{"compound": "monoclinic HfO2", "system": "ruthenium substitutional on hafnium (RuHf), charge -3, spin 1/2, about C1 symmetry", "method": "PBEsol on HSE06 geometries", "remark": "this charge is never the stable one", "sum of Hf atomic spin populations [electrons]": -0.03, "sum of O atomic spin populations [electrons]": 0.12, "sum of Ru atomic spin populations [electrons]": 0.91}